When Co₄Rh (I4/m, tetragonal) is calculated with DFT (LDA), the electronic DOS in a window of about ±0.2 eV centered on the Fermi energy is 1.539 states/eV per atom, the spin polarisation of the electronic states near the Fermi level is -36.03 % and the maximum spin magnetic moment on a single atom is 1.682 Bohr magnetons.

When Sr6ZnGa (Cmmm) is calculated with BEEF-vdW, the electronic DOS in a window of about ±0.2 eV centered on the Fermi energy is 0.864 states/eV per atom.

When BaLiP (P6₃/mmc, hexagonal) is calculated with PET-OMat-S (machine-learned potential), the ΔH_f is -0.9 eV/atom.

When rhombohedral CdSnO₃ (ε_[11̄00] = +2.4%, uniaxial) is calculated with M08-SO, the theoretical E_g is 5.5 eV. Measurements on unstrained CdSnO3 (ilmenite, R-3) find a band gap of 3.07 eV.

When V₂Ti₄C₃N₃ (P3m1, trigonal) is calculated with DFT-PBEsol, the ΔH_f is -0.8 eV/atom.

When Ta2WSiC4 (P3m1) (+1.5% biaxial strain in the (0001) plane) is calculated with DFT (r2SCAN), the electronic DOS in a window of about ±0.2 eV centered on the Fermi energy is 0.475 states/eV per atom, the strain energy per atom is 5.885 meV per atom and the mean in-plane normal stress in the tension-positive convention is 4.652 GPa.

We ran MACE-MPA-0 (machine-learned potential) on Na₂CuPS₄ (I4̄2m, tetragonal) (remark: without LO-TO splitting) and found that its ω_max(Γ) is 444 cm-1.

When CaPd₄O₈ (R3̄m, rhombohedral) is calculated with DFT (r2SCAN), the volume per atom is 14 A^3/atom.

We ran DFT (r2SCAN) on ordered HfS₀.₅Se₀.₅Te (Pmm2, orthorhombic) (at 1 GPa) and found that its volume per atom is 28 A^3/atom.

When Mg₃Y₃PtAuAl (P6̄, hexagonal) is calculated with MACE-MPA-0 (machine-learned potential), the B_0 is 65 GPa.

We ran vdW-DF3-opt2 on Rb₂CaMgSb₂ (P4̄m2, tetragonal) (ε_[001] = -1%, uniaxial) and found that its theoretical lowest direct band-gap energy E_dir is 1.142 eV.

We ran r2SCANh on CdHgZn2Te4 (Pm) (+2.4% biaxial strain in the (001) plane, other dimensions held) and found that its theoretical lowest direct band-gap energy E_dir is 1.073 eV.